Simulation summary

| formula | space group | theory | remark | result |
|---|---|---|---|---|
| SnSi6C2Ge5 | R3m | MACE-MPA-0 (machine-learned potential) | - | lowest q = 0 optical phonon frequency ν<sub>opt</sub> (minus sign if imaginary) 37.36 1/cm |
| ordered Mo<sub>0.5</sub>W<sub>0.5</sub>O<sub>3</sub> | Cmm2 | AM05 | doubtful | CBM effective mass 0.40 m_0 |